Simulation summary

Ba2Sr2AsSe2I (P2/m) / GGA-PBEsol / average electron effective mass: 0.36 m0
KBeP (P6_3/mmc) / r²SCAN / average electron effective mass: 0.44 m0
K2MgCdAs2 (P-4m2) / BEEF-vdW / average electron effective mass: 0.09 m0
PbLaZnNbO6 (R3) / r²SCAN (remark: doubtful) / average electron effective mass: 1.65 m0
Cu2TeF6 (R-3) / r2SCAN+D3(BJ) / average electron effective mass: 1.07 m0
Cu2CdGeS3Se (Cm) / GGA-PBEsol (remark: doubtful: the gap is so narrow that the bands may be inverted) / average electron effective mass: 0.06 m0
Li2PbGeTe4 (I-42m) / r²SCAN / average electron effective mass: 0.94 m0
LiSrAs (P6_3/mmc) / r²SCAN / average electron effective mass: 0.43 m0
BaSrCaAs2 (Cmc21) / optB88-vdW / average electron effective mass: 0.39 m0
Sr3Ga3Ge2SbO14 (P321) / r2SCAN+D3(BJ) / average electron effective mass: 0.39 m0
Cd4Zn3Se7 (R3m) / GGA-PBEsol / average electron effective mass: 0.06 m0
Ga6AlSb7 (R3m) / r2SCAN+D4 / average electron effective mass: 0.03 m0
Cu2HgSiSTeSe2 (Cm) / HSE / average electron effective mass: 0.13 m0
InGa4AsP4 (R3m) / HSE / average electron effective mass: 0.14 m0
Mg2Zn2CdS2Te3 (Cm) / DFT-LDA / average electron effective mass: 0.12 m0
LiCa4Ga3N6 (Im-3m) / GGA-PBEsol / average electron effective mass: 0.25 m0